## alpha-GeTe (R3m), (11-20) surface, 8.4 Å film
LDA results
valence band maximum below the vacuum level: 4.9 eV

## SnGeSi4 (Imm2)
PET-MAD-S 1.6 (machine-learned potential) results
modulus of rigidity (Hill average): 45.03 GPa
VRH-averaged elastic modulus E: 112.5 GPa
Poisson's ratio ν_H in the Hill approximation: 0.249
empirical Vickers hardness estimate: 6.800 GPa
longitudinal wave velocity of the polycrystalline aggregate: 6.022 km s⁻¹
polycrystalline shear wave velocity: 3.483 km s⁻¹

## ZrHf2S6, neutral hafnium vacancy in a sheet, 36 atoms/cell
PBE results
remark: doubtful: the moment doesn't fit the electron count, so bands are partly filled on this k-mesh
total spin magnetic moment of the cell: 3 Bohr magnetons
maximum spin magnetic moment on a single atom: 0.483 Bohr magnetons

## orthorhombic GeC2O6 (No. 21)
LDA results
remark: doubtful
hole conductivity effective mass (directional harmonic mean): 1.993 m₀

## AuGa2 (Fm-3m), (111) surface, 10.7 Å film
PBE+D3(BJ) results
remark: doubtful: it includes the strain energy of another functional's geometry
surface energy γ: 1.0 J m⁻²

## hexagonal dimolybdenum nitride (No. 194), (10-10)-oriented surface, slab thickness = 9.9 Å
PBE results
density of states within about 0.2 eV of the Fermi energy: 0.723 states/eV per atom

## MoSiC2 (P63mc), (10-10) surface, 10.7 Å film
PET-OMAD-S (machine-learned potential) results
surface energy γ: 1.7 J m⁻²

## Zn2STe (P3m1), (11-20) surface, 4.0 Å film
HSE03 results
EA: 2.6 eV